DFT results

ScMg3Pd6 (P21/m, #11) by r2SCAN => 3d-projected local density of states at the Fermi level per eV per scandium atom 0.38, 4d-projected local density of states at the Fermi level per eV per palladium atom 0.11
BaAu6Sb2 (P4/mmm) by r2SCAN => 5d-projected local density of states at the Fermi level per eV per barium atom 0.25, 5d-projected local density of states at the Fermi level per eV per gold atom 0.069, 5s-projected local density of states at the Fermi level per eV per antimony atom 0.026, 5p-projected local density of states at the Fermi level per eV per antimony atom 0.34
ordered YMg0.5Zn1.5Ga2 (P-4m2, #115) by r2SCAN => 4d-projected local density of states at the Fermi level per eV per yttrium atom 0.44, 3d-projected local density of states at the Fermi level per eV per zinc atom 0.012, 4s-projected local density of states at the Fermi level per eV per gallium atom 0.026, 4p-projected local density of states at the Fermi level per eV per gallium atom 0.25
HfRuIr6 (P4/mmm, #123) by r2SCAN => 5d-projected local density of states at the Fermi level per eV per hafnium atom 0.32, 4d-projected local density of states at the Fermi level per eV per ruthenium atom 1.65, 5d-projected local density of states at the Fermi level per eV per iridium atom 0.62
CaRh2As2 (I4/mmm) by r2SCAN => 3d-projected local density of states at the Fermi level per eV per calcium atom 0.30, 4d-projected local density of states at the Fermi level per eV per rhodium atom 0.73, 4s-projected local density of states at the Fermi level per eV per arsenic atom 0.038, 4p-projected local density of states at the Fermi level per eV per arsenic atom 0.33
HfZrTiNi3PdAs4 (Pm, #6) by r2SCAN => 5d-projected local density of states at the Fermi level per eV per hafnium atom 0.25, 4d-projected local density of states at the Fermi level per eV per zirconium atom 0.33, 3d-projected local density of states at the Fermi level per eV per titanium atom 0.42, 3d-projected local density of states at the Fermi level per eV per nickel atom 0.18, 4d-projected local density of states at the Fermi level per eV per palladium atom 0.068, 4s-projected local density of states at the Fermi level per eV per arsenic atom 0.005
BaAgAu2Si (P4/mmm, #123) by r2SCAN => 5d-projected local density of states at the Fermi level per eV per barium atom 0.48, 4d-projected local density of states at the Fermi level per eV per silver atom 0.022, 5d-projected local density of states at the Fermi level per eV per gold atom 0.037, 3p-projected local density of states at the Fermi level per eV per silicon atom 0.20
HfZrCu3 (Cmcm, #63) by r2SCAN => 5d-projected local density of states at the Fermi level per eV per hafnium atom 1.14, 4d-projected local density of states at the Fermi level per eV per zirconium atom 1.09, 3d-projected local density of states at the Fermi level per eV per copper atom 0.12